Simulation summary

At the MACE-MPA-0 (machine-learned potential) level, the (001) surface of Cr2Co in I4/mmm (slab thickness = 11.1 Å) shows a surface energy γ of 2.72 J/m².

According to r²SCAN+rVV10, the (001) surface of LaNiGe2 in Pnma (slab thickness = 15.7 Å) has a surface energy γ of 1.44 J/m².

According to PBEsol, the (001) surface of Ba2Cu4Zn5 in C2/m (slab thickness = 12.4 Å) has a surface energy γ of 0.83 J/m².

According to vdW-DF-cx, the (010) surface of CrIrNi in P2_1/m (slab thickness = 6.2 Å) (remark: doubtful: it includes the strain energy of another functional's geometry) has a surface energy γ of 3.18 J/m².

According to r2SCAN, the (11-20) surface of Ta3W3Mo in R3m (slab thickness = 9.0 Å) has a surface energy γ of 3.04 J/m².

At the HSE06 level, the (11-20) surface of KCaBiI6 in P312 (slab thickness = 11.8 Å) shows a surface energy γ of 0.15 J/m².

According to MS-PBEl, the (100) surface of Ba2MgBi2 in Cmc2_1 (slab thickness = 7.5 Å) (remark: doubtful: it includes the strain energy of another functional's geometry) has a surface energy γ of 0.61 J/m².

At the PET-MAD-S 1.6+D3(BJ) (machine-learned potential) level, the (11-20) surface of YInSe3 in R3c (slab thickness = 3.5 Å) shows a surface energy γ of 0.69 J/m².

According to PBEsol, the (111) surface of Mn3Pt in Pm-3m (slab thickness = 8.3 Å) (remark: doubtful) has a surface energy γ of 2.44 J/m².

According to r²SCAN+D3(BJ)-ATM, the (110) surface of double perovskite CaHe2ZrF6 (slab thickness = 12.1 Å) has a surface energy γ of 0.63 J/m².

At the r²SCAN+SOC level, the (010) surface of Cs2PbZn2S4 in C2/m (slab thickness = 8.1 Å) (remark: doubtful: it includes the strain energy of another functional's geometry) shows a surface energy γ of 0.30 J/m².

According to r²SCAN+SOC, the (101) surface of YTi2Rh3 in P4/mmm (slab thickness = 8.8 Å) (remark: doubtful: it includes the strain energy of another functional's geometry) has a surface energy γ of 2.07 J/m².

According to MEAM (force field), the (100) surface of Pt8Al in I4/mmm (slab thickness = 8.3 Å) has a surface energy γ of 2.30 J/m².

At the LDA level, the (11-20) surface of KZnP in P6_3/mmc (slab thickness = 6.1 Å) shows a surface energy γ of 0.75 J/m².

At the MS0 level, the (0001) surface of Ta4Mo in R-3m (14.1 Å film) shows a surface energy γ of 3.42 J/m².

At the MS1 level, the (010) surface of Si3CSn2 in Cm (slab thickness = 3.8 Å) (remark: doubtful: it includes the strain energy of another functional's geometry) shows a surface energy γ of 0.83 J/m².